First-principles data

Q: What does r2SCAN meta-GGA give for a Ga atom (bonded to 4 O; 3.01 Å from the defect) at interstitial H (charge +1; as a hydroxyl; nearest metals Ga at 2.4 Å, Zn at 2.6 Å, In at 2.7 Å, Ga at 2.8 Å and In at 2.9 Å) in amorphous oxide with a metal composition of In:Ga:Zn = 2:2:1 (remark: not checked against measurements; a learned potential made the glass; without the cell's charged background, about 0.2 eV higher per unit of positive charge; with the core hole its sign may differ)?
A: The initial-state Ga 1s core-level shift (CLS) from the mean Ga binding energy in the defect-free film is 0.19 eV and the initial-state Ga 1s core-level shift (CLS) from the same atom's binding energy in the pristine structure is -0.03 eV.

Task: estimate the DFT (PBEsol) result for polar orthorhombic HfO2 (space group 29) with cation-site Sc at 6.25% and compensating O vacancies on 1.56% of the O sublattice ((001) epitaxial film, biaxial strain of -3%, alloy modelled by one Hf30Sc2O63 SQS, spatially uniform switching where the spacer layers turn polar and the polar layers turn into spacers) (remark: the same calculation in r2SCAN+rVV10 missed its lab check; real films switch at far lower fields).
Answer: Ec,int from the path's maximum slope, forward direction 15.1 MV/cm and intrinsic coercive field from the maximum slope of the switching path, backward 14.1 MV/cm

Q: What does r2SCAN meta-GGA give for A15 Nb3Sb (relaxed using the r2SCAN functional)?
A: The ballistic-limit conductance per cross-sectional area, current crossing the (001) plane is 0.228 ×10¹⁵ S/m², the ballistic-limit conductance per cross-sectional area, current crossing the (110) plane is 0.237 ×10¹⁵ S/m² and the ballistic-limit conductance per cross-sectional area, current crossing the (111) plane is 0.245 ×10¹⁵ S/m².

Task: estimate the rev-vdW-DF2 result for Br_Si in tetragonal MoSi2(110) (Mo/Si termination, site depth 2.3 Å).
Answer: h_Br above the clean-surface top atomic plane -2.17 angstrom, Br off-centering distance 0.09 angstrom, shortest Br–Mo distance 2.47 angstrom, shortest Br–Si distance 2.74 angstrom, Bader charge on Br -0.51 e and maximum host-atom displacement Δr_max 0.37 angstrom

Q: What does RPBE give for a Si dangling bond (backed by three Si) near the interface of HfO2 on Si(001) (0.6 Å into the Si from interface 1, the upper (001) face of Si against HfO2, total charge 0, reaction: Si-H → bare Si + H in a nearby bond) (remark: one path at one site in one model; the same calculation in HSE06 missed its lab check)?
A: The forward energy barrier is 2.15 eV.

Task: estimate the DFT (PBEsol) result for tetragonal (P42/nmc) Hf0.5Zr0.5O2 with Ca on 3.12% of the cation sites, compensating vacancies on 1.56% of the O sites and uncompensated vacancies on 1.56% of the O sites (stress-free, one quasi-random Zr16Hf15CaO62 cell) (remark: not checked against measurements).
Answer: shortest pseudocubic lattice parameter 5.064 angstrom, bpc (apc ≤ bpc ≤ cpc) 5.069 angstrom and largest pseudocubic lattice parameter 5.158 angstrom

Q: What does r2SCAN-D4//ωB97X-D3(BJ) give for the gas-phase dissociative ionization e⁻ + AlH3(OMe2) → AlH3⁺ + Me2O + 2 e⁻ (remark: not checked against measurements)?
A: The thermochemical onset at 0 K is 11.17 eV.

Q: What does HSE06 on r2SCAN geometries give for an O atom (bonded to 2 In and 1 Ga; 2.72 Å from the defect) at interstitial H (charge -1; as a hydroxyl; nearest metals In at 2.4 Å, In at 2.4 Å, In at 2.5 Å, In at 2.9 Å and Ga at 3.0 Å) in amorphous oxide with a metal composition of In:Ga:Zn = 4:1:1 (remark: such values missed their lab check; a learned potential made the glass; metals trap two of the electrons, and in HSE06 such forms are almost never as stable as charge +1; includes a lasting rearrangement of the glass)?
A: The oxygen-17 quadrupolar coupling C_Q is 5.48 MHz.

Task: estimate the r2SCAN+rVV10 result for single Au atom on freestanding pristine monolayer InSe (relaxed adsorption geometry) (remark: this method missed its lab check).
Answer: atom-to-midplane distance of the sheet 4.30 angstrom

Q: What does B2GP-PLYP-D3(BJ)//ωB97X-D3(BJ) give for the gas-phase dissociative ionization e⁻ + i-C3F7OCH3 → (CF3)2CFOCH2 + H⁺ + 2 e⁻ (parent molecule: heptafluoroisopropyl methyl ether) (remark: this method's mean absolute error is over its lab check's limit)?
A: The thermochemical onset at 0 K is 17.74 eV.

Task: estimate the transition-state theory on r2SCAN+rVV10 result for the reaction aniline → NHPh* + H* (by N-H scission, opening one of the surface's Si-N bonds) on F/NH-terminated amorphous Si3N4 (4.3 F nm⁻², 4.3 NH nm⁻²) (1.16 nm² supercell, gas pressure 10 Pa) (remark: this method missed its lab check on sticking probabilities; its edge-sharing tetrahedra may be unusually reactive; one patch of a glass that a learned potential made; the product can fall back, so it assumes a further step that takes 1 s; the slab has a lower form).
Answer: log10 of the net rate per site in s⁻¹ at 150 °C, ignoring competing reactions -5.0, log10 of the net rate per site in s⁻¹ at 250 °C, ignoring competing reactions -4.3, log10 of the net rate per site in s⁻¹ at 350 °C, ignoring competing reactions -4.5 and log10 of the net rate per site in s⁻¹ at 450 °C, ignoring competing reactions -5.8

Task: estimate the ωB97M-V//ωB97X-D3(BJ) result for gaseous TaO(OH) (name: hydroxooxotantalum) (remark: spin-contaminated).
Answer: ground-state multiplicity 1